Simulation summary

An O atom (bonded to 2 Ga and 1 Zn at 1.84 to 2.04 Å) in InGaZnO4 (amorphous, low density, 5.24 g/cm³) (defect-free, quenched sample 4) was studied in r2SCAN meta-GGA (remark: such values missed their lab check; a learned potential made the glass), where its quadrupole coupling C_Q of ¹⁷O equals 6.11 MHz and its field-gradient asymmetry η equals 0.29.